r2SCAN gives S2 Se1 Zn3 (P6₃mc) a formation energy of -0.92 eV/atom.